Q: What does ωB97X-D3(BJ) give for gaseous MgCp(vinyl) (name: (cyclopentadienyl)(vinyl)magnesium)?
A: The Hirshfeld charge on the Mg atom is 0.54 e, the Hirshfeld charge on the cyclopentadienyl ligand is -0.21 e and the Hirshfeld charge on the vinyl ligand is -0.33 e.